First-principles data

Calculations on a free-standing rutile (P42/mnm) TiO₂(110) slab with 4 cation layers (2×1 lateral supercell (A = 38 Å²), top and bottom surfaces each carrying 4 H₂O) with r2SCAN+rVV10 (remark: not checked against measurements; some molecules are loosely bound and turn easily; sensitive to the arrangement of H; the k-mesh can miss a band edge) yield a bulk-referenced electron affinity (average of the two surfaces) of 4.25 eV.